Simulation summary

According to DFT (r2SCAN), PdRhIn2 [Fm-3m] has a volume of 16.9 Å³/atom. At the AM05 level, Ta2Ru2CN3 [Pmm2] shows a density of states within about 0.2 eV of the Fermi level of 0.500 states/eV per atom. At the DFT (PBEsol) level, AlTiSiN [P6_3mc] shows a density of states within about 0.2 eV of the Fermi level of 0.593 states/eV per atom. At the hybrid DFT (HSE06) level, ordered W0.375Mo0.625 [P4/mmm] (remark: doubtful) shows a density of states within about 0.2 eV of the Fermi level of 0.394 states/eV per atom.